Calculated properties

compound  system  method  remark  base-10 logarithm of the unimolecular rate constant from the adsorbed state in s⁻¹ at 250 °C
amorphous HfO2 with 6.7 OH/nm²  reaction HfCl4 → HfCl3* + Cl* at a full inhibitor layer of phenylphosphonic acid (bound by PhPO3H2 + OH* → PC6H5O3* + H* + H2O; 3.3 per nm²), less one molecule per cell,, 1.19 nm² periodic slab, gas held at 10 Pa  transition-state theory on ωB97M-V//r2SCAN+rVV10  not checked against measurements; one patch of a glass that a learned potential made; with estimated vibrations  1.8